DFT results

Crystal, Symmetry, Method, Cell volume per atom [Å³ per atom]
nickel platinum palladium silicide (NiPt2Pd3Si3), Amm2, r²SCAN, 14
Ta2WCN2, Amm2, PET-MAD-S 1.6 (machine-learned potential), 11
Al3GaP2As2, R3m, PBE, 22
ordered Hf0.5Ti0.5, C2, PET-OMat-S (machine-learned potential), 20
SnSiC2, P-4m2, LDA, 12
PtAu intermetallic, P-6m2, MACE-MPA-0 (machine-learned potential), 17
Sr2HfZrO6, I4/m, revPBE, 14
SrSnMoO6, P312, PET-OMat-S (machine-learned potential), 15